compound; space group; system; theory; surface energy γ [J/m^2]; measured
Mn2Fe5GaN8; Cm; (101) surface; r2SCAN meta-GGA; 1.3; -
potassium copper oxide K3Cu2O5; #65; (100) surface; r²SCAN+U; 0.2; -
MgZnScAlS5; P3m1; (01-12) surface; r2SCAN meta-GGA; 0.6; -
rutile niobium dioxide(210) surface; -; -; r2SCAN meta-GGA; 1.2; -
(NH4)3Ta3Cl10; R-3m; (21-31) surface; r2SCAN meta-GGA; 0.1; -
ordered Hf0.5Ti0.5Mn2(11-23) surface; #160; -; r2SCAN meta-GGA; 2.1; -
intermetallic LaCoNi4(010) surface; #65; -; r2SCAN meta-GGA; 1.9; -
PbCl2-type strontium fluoride(001) surface; -; -; r2SCAN meta-GGA; 0.7; SrF2 (fluorite, Fm-3m): surface energy = 0.356 J/m² (controlled cleavage)
intermetallic Nb6NiCu(321) surface; #200; -; r2SCAN meta-GGA; 2.4; -
intermetallic LiNbRu2(211) surface; #225; -; r2SCAN meta-GGA; 2.3; -
L12 NbRh3(111) surface; -; -; r2SCAN meta-GGA; 2.5; -
intermetallic Co2Pd3CuZn6(01-14) surface; #164; -; DFT (PBEsol); 1.5; -
orthorhombic barium metaplumbate(101) surface; -; -; r2SCAN meta-GGA; 0.9; -
NbV5In2; P-4m2; (211) surface; r2SCAN meta-GGA; 2.0; -
intermetallic Mn3Fe4Pd(112) surface; #99; -; r2SCAN meta-GGA; 1.9; -
Zr4PtSi4; C2/m; (10-1) surface; r2SCAN meta-GGA; 2.1; -